DFT results

| formula | symmetry | case | theory | result |
|---|---|---|---|---|
| Ag2CoCr2S6 | C2/m | 300 K | r²SCAN | median MFP of heat-carrying phonons 26 nm; median heat-carrier speed 3.0 km/s; median lifetime of heat-carrying phonons 8.9 ps |
| AgCu3F7 | P-1 | - | r²SCAN | rms vibrational amplitude of Ag in the a direction at 298 K 0.135 angstrom; RMS atomic displacement (Ag, b axis, 298 K) 0.149 angstrom; u_rms,∥c(Ag, 298 K) 0.164 angstrom; rms vibrational amplitude of Cu in the a direction at 298 K 0.113 angstrom; RMS atomic displacement (Cu, b axis, 298 K) 0.126 angstrom; u_rms,∥c(Cu, 298 K) 0.103 angstrom |
| BeGeAs2 | I-42d | - | HSE06 + SOC | Seebeck coefficient S_a of the undoped material at 600 K -34 uV/K; Seebeck coefficient S_a of the undoped material at 900 K -3 uV/K; undoped c-axis Seebeck coefficient at 600 K 345 uV/K; undoped c-axis Seebeck coefficient at 900 K 242 uV/K |
| perovskite SrBiO3 | - | valence-band holes | HSE06 + SOC | max. power factor/τ (T = 300 K) 22 ×10¹⁰ W/(m K² s); max. power factor/τ (T = 600 K) 47 ×10¹⁰ W/(m K² s); max. power factor/τ (T = 900 K) 63 ×10¹⁰ W/(m K² s) |
| TeSe3O | P1 | electrons in the conduction band | r2SCAN + SOC | Seebeck coefficient S at T = 600 K and doping concentration 1e+18 cm⁻³ -718 uV/K; Seebeck coefficient S at T = 600 K and doping concentration 1e+19 cm⁻³ -520 uV/K; Seebeck coefficient S at T = 600 K and doping concentration 1e+20 cm⁻³ -322 uV/K; Seebeck coefficient S at T = 600 K and doping concentration 1e+21 cm⁻³ -128 uV/K |
| Sc3GaO6 | Cmc21 | - | r²SCAN | high-frequency relative permittivity 4.38; ionic dielectric constant 12.5; index of refraction 2.09; birefringence δ 0.052; below-bandgap Fresnel reflectance 0.125; α_e 14.0 Å³ per formula unit |
| PbTi3O7 | P21/m | 300 K | r²SCAN | frequency ω at which the normalized cumulative κ_L reaches 50% 69 cm-1; frequency ω at which the normalized cumulative κ_L reaches 90% 347 cm-1 |
| CuMg2V2O8 | P21/c | 600 K | r²SCAN | κ_L 3.2 W/(m K); isotopically pure lattice thermal conductivity 3.3 W/(m K); polycrystalline lattice thermal conductivity (100 nm grain size) 2.7 W/(m K); lattice thermal diffusivity 0.95 mm²/s; volumetric specific heat at constant volume 3.42 MJ/(m³ K); heat-capacity-weighted anharmonic linewidth (% of frequency) 3.7 |